Relaxed structures from a DFT study of Ge on Al's site next to N on O's site in Al2O3 (R-3c)

They can include metastable forms and reference structures, such as a clean host or a free molecule. Learned potentials proposed many of the starting structures, and made any amorphous part.

A periodic cell (Al75GeNO113), relaxed in DD-r2SCAN (32.2% exact exchange):
190
Lattice="4.7188 10.8976 -4.2966 7.0782 -9.5354 -4.2966 -11.797 -1.3622 -4.2966" pbc="T T T"
O -0.724 -1.472 -11.817
O 1.632 0.11 -11.812
O -0.913 1.361 -11.817
Al -0.001 -0.001 -10.978
Al -0.001 -2.725 -10.504
Al -2.359 1.362 -10.501
Al 2.359 1.362 -10.504
O -1.636 -5.33 -9.663
O -3.805 -4.087 -9.668
O 0.914 -4.086 -9.667
O -1.636 -2.833 -9.668
O 3.081 -2.835 -9.668
O -3.986 -1.254 -9.673
O 0.721 -1.253 -9.67
O 5.441 -1.253 -9.667
O -1.444 0.001 -9.666
O 3.272 0 -9.667
O -3.988 1.254 -9.667
O 0.722 1.252 -9.666
O 5.441 1.252 -9.666
O -1.633 2.834 -9.666
O 3.081 2.834 -9.665
O -3.804 4.082 -9.666
O 0.914 4.087 -9.666
O -1.636 5.338 -9.667
Al -4.719 -5.449 -8.83
Al 0.003 -5.449 -8.829
Al -2.36 -1.363 -8.831
Al 2.358 -1.362 -8.837
Al 7.077 -1.361 -8.83
Al -4.714 2.721 -8.826
Al 0.001 2.725 -8.832
Al 4.72 2.725 -8.832
Al -2.358 6.816 -8.835
Al -2.359 -4.086 -8.353
Al 2.359 -4.087 -8.356
Al -4.718 -0.001 -8.355
Al -0.004 -0.002 -8.358
Al 4.721 -0.002 -8.358
Al 9.435 -0.001 -8.354
Al -2.358 4.09 -8.354
Al 2.36 4.088 -8.356
Al -4.717 -8.174 -8.349
Al -4.72 8.174 -8.348
O -0.916 -9.536 -7.516
O -3.086 -8.285 -7.515
O -5.441 -6.704 -7.519
O -0.719 -6.7 -7.516
O -3.271 -5.453 -7.521
O 1.447 -5.447 -7.518
O -5.438 -4.205 -7.52
O -0.723 -4.198 -7.518
O 3.995 -4.195 -7.519
O -3.078 -2.618 -7.516
O 1.632 -2.615 -7.521
O 6.353 -2.614 -7.518
O -5.599 -1.377 -7.524
O -0.913 -1.363 -7.519
O 3.801 -1.363 -7.523
O 8.524 -1.365 -7.521
O -3.077 -0.109 -7.519
O 1.629 -0.112 -7.526
O 6.358 -0.113 -7.525
O -5.418 1.484 -7.517
O -0.715 1.471 -7.507
O 3.998 1.472 -7.522
O 8.717 1.472 -7.519
O -3.262 2.73 -7.515
O 1.443 2.722 -7.518
O 6.167 2.726 -7.523
O -5.439 3.98 -7.519
O -0.72 3.978 -7.518
O 3.995 3.974 -7.516
O 8.716 3.975 -7.519
O -7.803 5.561 -7.52
O -3.081 5.56 -7.517
O 1.636 5.559 -7.519
O -5.635 6.811 -7.518
O -0.914 6.813 -7.52
O -3.083 8.061 -7.515
Al -7.077 -6.813 -6.682
Al -2.357 -6.813 -6.683
Al 2.358 -6.811 -6.681
Al -4.722 -2.727 -6.682
Al -0.006 -2.727 -6.683
Al 4.717 -2.721 -6.68
Al 9.436 -2.72 -6.681
Al -7.076 1.359 -6.7
Al -2.36 1.363 -6.682
Al 2.361 1.355 -6.706
Al 7.081 1.36 -6.684
Al -4.718 5.449 -6.683
Al 4.717 5.448 -6.682
Al -0.001 5.454 -6.684
Al -2.359 9.536 -6.684
Al 2.357 -9.534 -6.206
Al 0 -5.45 -6.207
Al -4.718 -5.45 -6.208
Al 4.712 -5.444 -6.206
Al -2.364 -1.365 -6.21
Al 2.351 -1.378 -6.219
Al 7.075 -1.36 -6.204
Al -7.093 -1.336 -6.221
Al -9.427 2.737 -6.19
Al -4.718 2.723 -6.206
Al 0 2.734 -6.208
Al 4.732 2.719 -6.207
Al -2.361 6.812 -6.209
Al 2.357 6.817 -6.212
Al 7.078 6.8 -6.206
O 3.083 -8.063 -5.369
O 0.913 -6.809 -5.369
O 5.63 -6.811 -5.37
O -1.637 -5.559 -5.37
O 3.08 -5.56 -5.37
O 7.8 -5.562 -5.376
O -8.72 -3.99 -5.363
O -3.997 -3.978 -5.371
O 0.722 -3.977 -5.37
O 5.441 -3.979 -5.37
O -6.168 -2.718 -5.372
O -1.446 -2.724 -5.369
O 3.269 -2.732 -5.378
O -8.727 -1.493 -5.352
O -3.991 -1.473 -5.364
O 0.719 -1.474 -5.371
O 5.439 -1.472 -5.372
O -1.638 0.109 -5.372
O 3.074 0.101 -5.404
O -8.535 1.378 -5.351
O -3.799 1.365 -5.366
O 5.657 1.358 -5.398
O -6.356 2.619 -5.374
O -1.629 2.614 -5.365
O 3.059 2.631 -5.393
O -3.995 4.197 -5.37
O 0.723 4.201 -5.37
O 5.439 4.194 -5.366
O -1.446 5.449 -5.37
O 3.273 5.459 -5.375
O 0.722 6.702 -5.371
O 5.441 6.699 -5.37
O 3.081 8.285 -5.373
O 0.914 9.536 -5.37
O -6.343 0.116 -5.345
O 0.928 1.357 -5.348
Al 4.714 -8.173 -4.529
Al -2.362 -4.087 -4.536
Al 2.359 -4.088 -4.533
Al -9.433 -0.002 -4.533
Al -4.717 0 -4.531
Al -0.021 -0.014 -4.537
Al 4.733 0.011 -4.515
Al -2.361 4.088 -4.534
Al 2.359 4.121 -4.54
Al 4.717 8.172 -4.535
Al 2.359 -6.811 -4.058
Al -4.723 -2.72 -4.062
Al 0 -2.731 -4.058
Al 4.72 -2.732 -4.058
Al -7.074 1.36 -4.065
Al -2.364 1.365 -4.058
Al -0.008 5.453 -4.058
Al 4.723 5.453 -4.055
Ge 2.416 1.357 -4
O 1.634 -5.342 -3.22
O -0.915 -4.087 -3.223
O 3.803 -4.098 -3.224
O -3.084 -2.835 -3.223
O 1.634 -2.839 -3.22
O -5.438 -1.253 -3.215
O -0.723 -1.253 -3.221
O 3.993 -1.299 -3.219
O -3.271 0.002 -3.22
O 1.437 -0.017 -3.235
O -0.723 1.247 -3.22
N 4.01 1.245 -3.237
O -5.439 1.256 -3.215
O -3.082 2.836 -3.22
O 1.607 2.836 -3.239
O -0.917 4.087 -3.221
O 3.788 4.107 -3.221
O 1.629 5.336 -3.22
Al -2.366 -1.363 -2.385
Al 2.379 -1.387 -2.37
Al -0.026 2.725 -2.372
Al -0.015 -0.005 -1.897
O 0.908 -1.365 -1.08
O -1.641 -0.109 -1.071
O 0.725 1.469 -1.082

A periodic cell (Al75GeNO113, charge -2), relaxed in DD-r2SCAN (32.2% exact exchange):
190
Lattice="4.7188 10.8976 -4.2966 7.0782 -9.5354 -4.2966 -11.797 -1.3622 -4.2966" pbc="T T T"
O -0.726 -1.47 -11.811
O 1.635 0.113 -11.831
O -0.908 1.367 -11.829
Al 0.003 0.002 -10.984
Al 0.017 -2.718 -10.502
Al -2.351 1.365 -10.509
Al 2.359 1.36 -10.524
O -1.633 -5.325 -9.662
O 0.912 -4.09 -9.665
O -1.622 -2.825 -9.668
O 3.074 -2.831 -9.671
O 0.726 -1.251 -9.678
O -3.97 -1.249 -9.681
O 5.438 -1.246 -9.673
O -1.441 -0.002 -9.681
O 3.272 0 -9.683
O -3.971 1.26 -9.667
O 0.72 1.254 -9.693
O 5.441 1.256 -9.68
O -1.635 2.84 -9.679
O 3.08 2.834 -9.69
O -3.804 4.077 -9.664
O 0.912 4.082 -9.675
O -1.641 5.339 -9.662
O -3.799 -4.064 -9.644
Al 0 -5.454 -8.833
Al -4.726 -5.429 -8.814
Al -2.349 -1.357 -8.829
Al 2.356 -1.352 -8.81
Al 7.069 -1.358 -8.828
Al -4.718 2.716 -8.829
Al 0.003 2.719 -8.835
Al 4.713 2.724 -8.838
Al -2.362 6.807 -8.825
Al -4.712 -8.158 -8.367
Al -2.351 -4.093 -8.355
Al 2.35 -4.077 -8.353
Al -4.714 -0.013 -8.35
Al 0.008 0.009 -8.355
Al 9.44 0.011 -8.359
Al -2.36 4.086 -8.357
Al 2.358 4.071 -8.35
Al -4.73 8.172 -8.356
Al 4.705 0.011 -8.346
O 1.632 -0.115 -7.556
O -0.765 1.482 -7.573
O 4.005 1.496 -7.555
O 4.021 4.004 -7.577
O -0.916 -9.541 -7.533
O -3.077 -8.287 -7.533
O -5.449 -6.705 -7.5
O -0.722 -6.707 -7.53
O 1.445 -5.452 -7.524
O -3.268 -5.442 -7.505
O -5.439 -4.217 -7.508
O -0.715 -4.202 -7.523
O 3.971 -4.188 -7.514
O -3.052 -2.626 -7.513
O 1.633 -2.619 -7.521
O 6.353 -2.606 -7.521
O -5.523 -1.44 -7.538
O -0.912 -1.36 -7.526
O 3.813 -1.377 -7.544
O 8.52 -1.32 -7.512
O -7.457 -0.156 -7.487
O -3.076 -0.114 -7.522
O 6.352 -0.103 -7.523
O -5.404 1.487 -7.512
O 8.72 1.483 -7.526
O -3.267 2.734 -7.517
O 1.427 2.721 -7.547
O 6.179 2.725 -7.531
O -5.444 3.979 -7.52
O -0.734 3.987 -7.529
O 8.719 3.977 -7.526
O -7.781 5.57 -7.512
O -3.088 5.557 -7.519
O 1.634 5.554 -7.526
O -5.625 6.808 -7.505
O -0.924 6.808 -7.52
O -3.087 8.063 -7.526
Al -7.078 -6.816 -6.681
Al -2.359 -6.815 -6.686
Al 2.357 -6.811 -6.685
Al -4.68 -2.758 -6.681
Al 0.006 -2.726 -6.682
Al 4.712 -2.716 -6.682
Al 9.453 -2.666 -6.68
Al -7.06 1.376 -6.682
Al -2.359 1.36 -6.688
Al 7.086 1.368 -6.681
Al -4.72 5.446 -6.679
Al 4.709 5.441 -6.687
Al -0.007 5.453 -6.676
Al -2.362 9.536 -6.681
Al 2.358 1.356 -6.594
Al 2.352 -9.529 -6.207
Al -4.722 -5.463 -6.203
Al -0.002 -5.454 -6.21
Al 4.709 -5.436 -6.21
Al -7.017 -1.379 -6.213
Al -2.355 -1.37 -6.206
Al 7.086 -1.359 -6.208
Al 2.366 -1.326 -6.163
Al -4.708 2.726 -6.21
Al -0.013 2.735 -6.225
Al 4.716 2.72 -6.227
Al -9.487 2.778 -6.224
Al -2.367 6.816 -6.201
Al 2.352 6.804 -6.199
Al 7.071 6.779 -6.209
O 0.779 1.33 -5.494
O 3.088 2.756 -5.511
O 3.087 -8.064 -5.372
O 0.919 -6.818 -5.387
O 5.625 -6.806 -5.378
O -1.64 -5.564 -5.382
O 3.079 -5.565 -5.371
O -8.721 -4.004 -5.36
O -3.995 -3.991 -5.368
O 0.719 -3.996 -5.37
O 5.437 -3.978 -5.362
O -6.147 -2.738 -5.355
O -1.459 -2.748 -5.382
O 3.273 -2.748 -5.367
O -8.711 -1.483 -5.397
O -3.981 -1.485 -5.355
O 0.683 -1.511 -5.39
O 5.469 -1.5 -5.371
O -1.659 0.105 -5.377
O -8.524 1.366 -5.403
O -3.805 1.363 -5.369
O 5.69 1.376 -5.39
O -6.346 2.615 -5.372
O -1.655 2.626 -5.378
O -4 4.2 -5.371
O 0.695 4.235 -5.402
O 5.453 4.195 -5.379
O -1.463 5.463 -5.37
O 3.275 5.461 -5.373
O 0.706 6.724 -5.388
O 5.44 6.691 -5.367
O 3.068 8.276 -5.355
O 0.905 9.542 -5.372
O 7.782 -5.525 -5.297
O -6.325 0.103 -5.322
N 3.103 0.124 -5.341
Al -9.438 0 -4.583
Al -0.003 -0.004 -4.565
Al 4.757 -0.006 -4.575
Al 4.726 -8.17 -4.539
Al -2.359 -4.1 -4.53
Al 2.352 -4.096 -4.533
Al -4.703 -0.004 -4.524
Al -2.364 4.101 -4.531
Al 2.337 4.059 -4.542
Al 4.71 8.156 -4.522
Al 2.361 -6.819 -4.064
Al -4.724 -2.731 -4.056
Al -0.013 -2.719 -4.055
Al 4.714 -2.728 -4.057
Al -7.074 1.349 -4.068
Al -2.354 1.364 -4.066
Al 4.705 5.437 -4.066
Al 0.022 5.449 -4.041
Ge 2.45 1.201 -3.891
O 1.639 -5.363 -3.22
O -0.92 -4.091 -3.224
O 3.806 -4.103 -3.218
O -3.102 -2.852 -3.217
O 1.631 -2.898 -3.214
O -5.438 -1.259 -3.213
O -0.824 -1.299 -3.235
O 4.024 -1.293 -3.177
O 1.287 -0.31 -3.207
O -3.284 0.007 -3.219
O -0.723 1.243 -3.232
O -5.442 1.256 -3.214
O -3.093 2.831 -3.225
O 1.427 3.242 -3.193
O -0.976 4.122 -3.216
O 3.805 4.087 -3.226
O 1.657 5.514 -3.246
Al -2.395 -1.377 -2.386
Al 2.37 -1.438 -2.372
Al -0.026 2.745 -2.402
Al -0.012 -0.048 -1.928
O -1.642 -0.114 -1.073
O 0.721 1.469 -1.11
O 0.902 -1.395 -1.028

A periodic cell (Al75GeNO113, charge +1, net moment 1 μB), relaxed in r2SCAN:
190
Lattice="4.7594 10.9914 -4.332 7.1392 -9.6175 -4.332 -11.8986 -1.3739 -4.332" pbc="T T T"
O -0.726 -1.482 -11.921
O 1.658 0.112 -11.929
O -0.921 1.373 -11.916
Al 0.002 0 -11.079
Al -0.002 -2.747 -10.59
Al -2.385 1.371 -10.584
Al 2.381 1.374 -10.591
O -1.654 -2.855 -9.75
O 0.727 -1.261 -9.756
O 0.728 1.261 -9.753
O -1.647 -5.375 -9.742
O -3.837 -4.124 -9.749
O 0.922 -4.119 -9.746
O 3.109 -2.857 -9.75
O -4.044 -1.262 -9.745
O 5.487 -1.262 -9.747
O -1.462 0 -9.747
O 3.3 0.001 -9.75
O -4.044 1.256 -9.743
O 5.488 1.262 -9.746
O -1.654 2.854 -9.744
O 3.108 2.857 -9.746
O -3.839 4.12 -9.742
O 0.923 4.118 -9.748
O -1.65 5.379 -9.745
Al -4.757 -5.498 -8.905
Al 0.003 -5.486 -8.895
Al -2.386 -1.374 -8.908
Al 2.377 -1.375 -8.918
Al 7.14 -1.373 -8.908
Al -4.763 2.748 -8.901
Al -0.002 2.746 -8.915
Al 4.759 2.747 -8.91
Al -2.375 6.861 -8.899
Al -4.759 -8.245 -8.414
Al -2.379 -4.123 -8.423
Al 2.379 -4.122 -8.421
Al -4.766 0 -8.41
Al -0.011 -0.005 -8.432
Al 4.762 -0.006 -8.427
Al 9.518 0 -8.421
Al -2.381 4.121 -8.421
Al 2.379 4.126 -8.426
Al -4.76 8.236 -8.415
O -0.921 -9.618 -7.584
O -3.107 -8.356 -7.584
O -5.488 -6.763 -7.58
O -0.727 -6.758 -7.576
O -3.3 -5.5 -7.584
O 1.458 -5.494 -7.575
O -5.486 -4.242 -7.581
O -0.731 -4.234 -7.579
O 4.027 -4.232 -7.58
O -3.106 -2.64 -7.583
O 1.644 -2.637 -7.583
O 6.407 -2.635 -7.583
O -5.67 -1.392 -7.571
O -0.926 -1.374 -7.583
O 3.832 -1.373 -7.58
O 8.595 -1.372 -7.582
O -3.113 -0.112 -7.58
O 1.641 -0.116 -7.594
O 6.405 -0.109 -7.574
O -5.49 1.491 -7.568
O -0.723 1.484 -7.573
O 4.033 1.484 -7.583
O 8.791 1.483 -7.577
O -3.3 2.747 -7.578
O 1.455 2.746 -7.584
O 6.215 2.74 -7.568
O -5.488 4.012 -7.577
O -0.728 4.012 -7.581
O 4.026 4.005 -7.572
O 8.788 4.006 -7.575
O -7.87 5.613 -7.582
O -3.109 5.609 -7.58
O 1.651 5.608 -7.581
O -5.682 6.87 -7.584
O -0.922 6.871 -7.578
O -3.108 8.139 -7.59
Al 2.379 1.363 -6.807
Al -7.139 -6.875 -6.736
Al -2.379 -6.869 -6.74
Al 2.38 -6.868 -6.733
Al -4.74 -2.769 -6.737
Al -0.01 -2.751 -6.742
Al 4.757 -2.75 -6.744
Al 9.519 -2.738 -6.739
Al -7.126 1.439 -6.691
Al -2.382 1.371 -6.741
Al 7.148 1.368 -6.738
Al -4.76 5.498 -6.738
Al 0.001 5.503 -6.742
Al 4.758 5.498 -6.74
Al -2.377 9.618 -6.741
Al 2.38 -9.616 -6.25
Al -4.759 -5.503 -6.255
Al 4.75 -5.493 -6.254
Al -2.385 -1.378 -6.261
Al 2.365 -1.398 -6.274
Al 7.141 -1.379 -6.261
Al 4.77 2.75 -6.262
Al -4.746 2.755 -6.251
Al -0.013 2.769 -6.27
Al -2.379 6.869 -6.253
Al 2.379 6.88 -6.262
Al 7.14 6.864 -6.253
Al 0.001 -5.497 -6.25
Al -7.07 -1.396 -6.235
Al -9.518 2.773 -6.238
O -8.764 -1.45 -5.472
O 3.106 -8.133 -5.407
O 0.921 -6.871 -5.407
O 5.678 -6.871 -5.414
O -1.649 -5.609 -5.412
O 3.106 -5.609 -5.41
O 7.867 -5.61 -5.421
O -8.785 -4.003 -5.414
O -4.025 -4.017 -5.416
O 0.728 -4.01 -5.412
O 5.488 -4.017 -5.413
O -6.203 -2.765 -5.406
O 3.299 -2.751 -5.416
O -1.458 -2.746 -5.414
O -4.029 -1.489 -5.413
O 0.724 -1.485 -5.417
O 5.492 -1.504 -5.421
O -6.402 0.116 -5.403
O -1.66 0.109 -5.419
O 3.101 0.107 -5.444
O -8.602 1.393 -5.409
O -3.835 1.377 -5.41
O 0.918 1.361 -5.413
O 5.643 1.369 -5.374
O -6.403 2.648 -5.404
O -1.647 2.636 -5.412
O 3.081 2.655 -5.429
O -4.028 4.237 -5.412
O 0.729 4.236 -5.418
O 5.48 4.232 -5.407
O -1.458 5.496 -5.413
O 3.303 5.511 -5.419
O 0.731 6.759 -5.415
O 5.491 6.762 -5.414
O 3.112 8.362 -5.419
O 0.922 9.618 -5.413
Al 4.754 -8.242 -4.567
Al -2.377 -4.123 -4.576
Al 2.377 -4.126 -4.572
Al 4.769 -0.063 -4.573
Al -9.513 0.007 -4.576
Al -4.75 0 -4.566
Al -0.044 -0.03 -4.579
Al -2.381 4.124 -4.571
Al 2.374 4.178 -4.578
Al 4.761 8.249 -4.577
Al 2.378 -6.872 -4.083
Al 0.003 -2.758 -4.09
Al 4.764 -2.776 -4.091
Al -4.754 -2.749 -4.085
Al -7.132 1.375 -4.067
Al -2.387 1.381 -4.088
Ge 2.352 1.392 -4.111
Al -0.013 5.501 -4.09
Al 4.765 5.509 -4.088
O 4.041 -1.281 -3.255
O 1.463 -0.007 -3.273
O -0.726 1.256 -3.252
N 4.003 1.322 -3.278
O 1.609 2.87 -3.273
O 1.648 -5.386 -3.245
O -0.921 -4.122 -3.25
O 3.835 -4.13 -3.245
O -3.105 -2.858 -3.248
O 1.654 -2.857 -3.248
O -5.485 -1.263 -3.247
O -0.72 -1.261 -3.246
O -3.298 0.002 -3.247
O -5.484 1.264 -3.24
O -3.109 2.861 -3.244
O -0.928 4.124 -3.248
O 3.821 4.146 -3.244
O 1.643 5.385 -3.247
Al -2.383 -1.373 -2.406
Al 2.404 -1.392 -2.4
Al -0.036 2.751 -2.391
Al -0.018 0.003 -1.906
O 0.937 -1.361 -1.093
O -1.656 -0.108 -1.081
O 0.735 1.486 -1.096

A periodic cell (Al75GeNO113, charge -2), relaxed in r2SCAN:
190
Lattice="4.7594 10.9914 -4.332 7.1392 -9.6175 -4.332 -11.8986 -1.3739 -4.332" pbc="T T T"
O -0.734 -1.484 -11.908
O 1.649 0.114 -11.928
O -0.916 1.378 -11.926
Al 0.003 0.002 -11.077
Al 0.016 -2.743 -10.586
Al -2.372 1.376 -10.592
Al 2.379 1.372 -10.608
O 3.1 -2.857 -9.751
O -4.005 -1.26 -9.76
O 0.732 -1.262 -9.759
O 5.485 -1.257 -9.754
O -1.454 -0.002 -9.761
O 3.301 0 -9.763
O 0.726 1.264 -9.773
O 5.489 1.266 -9.76
O -1.649 2.865 -9.759
O 3.107 2.859 -9.77
O 0.919 4.117 -9.755
O -1.648 -5.372 -9.741
O -3.832 -4.1 -9.724
O 0.92 -4.126 -9.744
O -1.637 -2.851 -9.748
O -4.005 1.271 -9.747
O -3.836 4.113 -9.744
O -1.656 5.385 -9.742
Al -4.767 -5.477 -8.888
Al 0 -5.501 -8.907
Al -2.37 -1.37 -8.904
Al 2.376 -1.364 -8.885
Al 7.129 -1.369 -8.902
Al -4.758 2.739 -8.904
Al 0.004 2.742 -8.91
Al 4.753 2.748 -8.913
Al -2.383 6.866 -8.9
Al -4.752 -8.228 -8.433
Al -2.372 -4.129 -8.422
Al 2.371 -4.112 -8.419
Al -4.756 -0.014 -8.416
Al 0.007 0.008 -8.423
Al 4.745 0.011 -8.412
Al 9.52 0.01 -8.425
Al -2.38 4.122 -8.424
Al 2.378 4.105 -8.416
Al -4.772 8.242 -8.423
O -0.924 -9.623 -7.594
O -3.104 -8.358 -7.595
O -5.495 -6.763 -7.562
O -0.728 -6.765 -7.592
O -3.296 -5.489 -7.567
O 1.458 -5.499 -7.586
O -5.486 -4.253 -7.57
O -0.722 -4.238 -7.584
O 4.007 -4.225 -7.577
O -3.078 -2.649 -7.575
O 1.647 -2.643 -7.583
O 6.408 -2.628 -7.583
O -5.572 -1.45 -7.598
O -0.92 -1.372 -7.588
O 3.846 -1.391 -7.611
O 8.593 -1.334 -7.574
O -3.103 -0.116 -7.584
O 1.644 -0.117 -7.621
O 6.406 -0.105 -7.585
O -5.45 1.501 -7.574
O -0.771 1.495 -7.637
O 4.041 1.51 -7.618
O 8.794 1.495 -7.587
O 1.439 2.744 -7.609
O 6.233 2.749 -7.593
O -3.295 2.758 -7.578
O -5.491 4.014 -7.582
O -0.74 4.021 -7.59
O 4.056 4.038 -7.639
O 8.794 4.012 -7.588
O -7.849 5.617 -7.574
O -3.114 5.605 -7.581
O 1.648 5.601 -7.587
O -5.675 6.865 -7.567
O -0.931 6.866 -7.582
O -3.114 8.133 -7.588
O -7.522 -0.153 -7.546
Al -7.139 -6.874 -6.738
Al -2.379 -6.874 -6.743
Al 2.378 -6.869 -6.742
Al -4.722 -2.78 -6.738
Al 0.007 -2.749 -6.739
Al 4.753 -2.739 -6.739
Al 9.533 -2.692 -6.738
Al -7.118 1.39 -6.737
Al -2.378 1.372 -6.746
Al 7.147 1.38 -6.737
Al -4.76 5.493 -6.736
Al -0.007 5.5 -6.732
Al 4.75 5.488 -6.744
Al -2.382 9.618 -6.738
Al 2.38 1.363 -6.65
Al 2.373 -9.61 -6.256
Al -4.763 -5.51 -6.252
Al -0.002 -5.5 -6.258
Al 4.75 -5.483 -6.259
Al -7.079 -1.388 -6.263
Al -2.375 -1.382 -6.254
Al 7.146 -1.371 -6.256
Al -4.748 2.749 -6.26
Al 4.758 2.744 -6.277
Al -9.566 2.799 -6.271
Al -0.014 2.759 -6.275
Al 7.132 6.84 -6.258
Al -2.388 6.874 -6.25
Al 2.387 -1.338 -6.213
Al 2.373 6.863 -6.248
O 3.115 2.78 -5.556
O 0.785 1.342 -5.542
O 3.114 -8.133 -5.416
O 0.927 -6.876 -5.431
O 5.674 -6.865 -5.422
O -1.654 -5.612 -5.426
O 3.106 -5.612 -5.416
O -8.796 -4.037 -5.405
O -4.029 -4.025 -5.413
O 0.725 -4.03 -5.414
O 5.485 -4.013 -5.407
O -6.201 -2.761 -5.399
O -1.472 -2.771 -5.426
O 3.301 -2.772 -5.412
O -8.786 -1.495 -5.441
O -4.015 -1.497 -5.399
O 0.689 -1.523 -5.434
O 5.516 -1.512 -5.415
O -6.379 0.105 -5.364
O -1.673 0.106 -5.421
N 3.134 0.122 -5.401
O -8.597 1.377 -5.446
O -3.837 1.374 -5.413
O 5.738 1.389 -5.434
O -6.401 2.638 -5.416
O -1.669 2.649 -5.422
O -4.034 4.237 -5.415
O 5.5 4.232 -5.423
O 0.701 4.269 -5.443
O -1.475 5.51 -5.415
O 3.303 5.508 -5.416
O 5.487 6.749 -5.412
O 0.712 6.78 -5.431
O 3.093 8.347 -5.399
O 0.913 9.624 -5.416
O 7.849 -5.574 -5.342
Al 4.766 -8.24 -4.578
Al -2.38 -4.135 -4.569
Al 2.372 -4.13 -4.573
Al -9.519 0 -4.621
Al -4.743 -0.004 -4.563
Al 0 -0.002 -4.603
Al 4.79 -0.003 -4.618
Al -2.384 4.135 -4.571
Al 2.358 4.094 -4.58
Al 4.75 8.226 -4.561
Al 2.382 -6.877 -4.095
Al -4.765 -2.754 -4.088
Al -0.014 -2.741 -4.085
Al 4.754 -2.75 -4.089
Al -7.134 1.36 -4.098
Al -2.374 1.376 -4.097
Al 0.021 5.497 -4.073
Al 4.747 5.484 -4.097
Ge 2.466 1.223 -3.928
O -0.833 -1.31 -3.261
O -0.73 1.255 -3.258
O -3.119 2.856 -3.251
O 3.839 4.123 -3.252
O 1.669 5.553 -3.271
O 1.653 -5.408 -3.247
O -0.928 -4.126 -3.25
O 3.84 -4.137 -3.245
O -3.13 -2.877 -3.243
O 1.645 -2.921 -3.241
O -5.484 -1.27 -3.239
O 4.057 -1.301 -3.205
O 1.291 -0.309 -3.228
O -3.312 0.007 -3.245
O -5.488 1.267 -3.239
O 1.452 3.252 -3.216
O -0.981 4.155 -3.243
Al -2.417 -1.389 -2.407
Al 2.391 -1.445 -2.395
Al -0.025 2.768 -2.423
Al -0.014 -0.049 -1.938
O -1.658 -0.115 -1.081
O 0.728 1.482 -1.118
O 0.909 -1.407 -1.034
